Simulation summary

| crystal | space group | case | functional | remark | Si 2p BE shift referenced to the silicon-on-gallium defect with charge +1 [eV] |
|---|---|---|---|---|---|
| monoclinic IGZO (InGaZnO<sub>4</sub>) | P2/m | Si–vacancy complex (Si<sub>Ga</sub>–V<sub>O</sub>), Ga and Zn ordered in rows, charge +1, on the O site with 2 Ga at 1.88 to 2.15 Å and 2 Zn at 1.97 Å, atom: Si with 4 O at 1.63 to 1.66 Å, part of the defect | PBEsol ΔSCF on r2SCAN geometries | such values missed their lab check; the frozen core may make Si's shifts 10 to 20% too large | -0.03 |